Relaxed structures from a DFT study of Zn2SnO4 (P4122) with Sb on 12.5% of the Zn sites (3.1×10²¹ cm⁻³); periodic array of neutral dopants, site beside 4 O, at the undoped r2SCAN lattice

They can include metastable forms, forms that only their symmetry keeps from distorting, and reference structures, such as a clean host or a free molecule. Many lattices were held, and may come from another functional.

A doped cell (16 O, 1 Sb, 4 Sn and 7 Zn atoms), relaxed in r2SCAN on the undoped crystal's lattice:
28
Lattice="6.133 0 0 0 6.133 0 0 0 8.6148" pbc="T T T"
Zn 0.048 1.325 0.003
O 1.624 2.862 0.009
O 4.657 6.129 0.023
O 4.641 2.885 0.053
Zn 1.564 4.561 1.076
O 3.438 1.426 1.912
Sn 4.715 3.062 2.121
Zn 4.768 6.035 2.116
O 6.105 1.5 2.157
O 6.099 4.537 2.244
O 3.166 4.49 2.272
Sb 1.676 1.598 3.276
O 4.5 3.152 4.215
O 4.514 6.076 4.246
Sn 3.045 4.675 4.359
Zn 6.009 4.723 4.398
O 1.455 6.025 4.4
O 1.401 3.351 4.541
Zn 4.581 1.541 5.405
O 2.892 4.58 6.426
O 0.051 1.565 6.529
O 2.884 1.588 6.474
O 0.009 4.601 6.469
Zn 1.332 6.127 6.523
Sn 1.378 3.111 6.596
Zn 4.536 4.526 7.551
Sn 3.167 1.368 8.499
O 1.614 0.04 8.582

A doped cell (16 O, 1 Sb, 4 Sn and 7 Zn atoms), relaxed in r2SCAN on the undoped crystal's lattice:
28
Lattice="6.133 0 0 0 6.133 0 0 0 8.6148" pbc="T T T"
Sb 0 1.256 0
Sn 3.066 1.446 0
O 4.476 3.001 0.103
O 4.481 6.063 0.075
Zn 1.573 4.516 1.163
O 3.206 1.572 2.073
O 6.043 1.55 2.249
Sn 4.687 3.103 2.186
O 6.058 4.607 2.208
Zn 4.665 0.01 2.264
O 3.204 4.581 2.254
Zn 1.594 1.57 3.283
O 4.561 3.227 4.248
Sn 3.066 4.698 4.307
Zn 0 4.769 4.307
O 1.571 6.068 4.33
O 4.562 6.068 4.285
O 1.572 3.227 4.367
Zn 4.539 1.57 5.331
Zn 1.468 0.01 6.351
O 0.09 1.55 6.365
Sn 1.446 3.103 6.429
O 0.075 4.607 6.407
O 2.929 4.581 6.361
O 2.927 1.572 6.541
Zn 4.56 4.516 7.451
O 1.657 3.001 8.512
O 1.652 6.063 8.539
